Calculated properties

Crystal & Space group & Case & Theory & Result \\
\hline
HfTi$_{2}$SiO$_{8}$ & No. 59 & - & r²SCAN & V/N 10.2 Å³/atom \\
Mo6Pt7 & R-3m & - & AM05 & average DOS within approximately ±0.4 eV of the Fermi level 0.888 states/eV per atom \\
BaOsF$_{6}$ & No. 166 & 2.5 GPa & SevenNet-l3i5 (machine-learned potential) & V/N 14.9 Å³/atom \\
Co2SiGe & P21 & on the lattice of Ru2SiGe & PBEsol & average DOS within approximately ±0.2 eV of the Fermi level 0.632 states/eV per atom; G$_{Hill}$ 45.58 GPa; VRH Young's modulus 100.0 GPa; Poisson's ratio (Voigt–Reuss–Hill average) 0.097; isotropic aggregate V$_{P}$ 3.898 km/s; v$_{t}$ (polycrystal) 2.603 km/s \\